Ti10Ga6N (space group P-31m), Bi substituting for Ti (site 2 of 3), 1 in 20 by MACE-MPA-0 (machine-learned potential) → substitution energy 2.39 eV
MoPt4Ni3 (space group C2/m), Cu substituting for Ni (next to 4 Mo and 8 Pt), 1 in 12 by r²SCAN+rVV10 (remark: doubtful: it includes the strain energy of another functional's geometry) → substitution energy 0.23 eV
Ba2TiNbO6 (space group Fm-3m), Pb substituting for Ti, 1 in 4 by r2SCAN (remark: doubtful) → substitution energy 6.84 eV
trigonal CV₂ (space group P3̄m1), Y(V), substitution level 1/18 by BEEF-vdW (remark: doubtful: it includes the strain energy of another functional's geometry) → substitution energy 2.71 eV
cubic TaRh₇ (space group Fm3̄m), Ir(Rh) (next to 12 Rh), substitution level 1/28 by HSE06 (remark: doubtful: it includes the strain energy of another functional's geometry) → substitution energy -0.20 eV
hexagonal K₂Mo₃As₃ (space group P6̄m2), W(Mo) (site 2 of 2), substitution level 1/12 by PET-OMat-S (machine-learned potential) → substitution energy 0.34 eV
monoclinic Sr₃Ga₂As₄ (space group C2/m), Cd(Ga), substitution level 1/6 by r2SCAN → substitution energy 0.38 eV
Nb3Mo3CoAl (space group R3), Fe substituting for Co, 1 in 4 by PBEsol → substitution energy -0.03 eV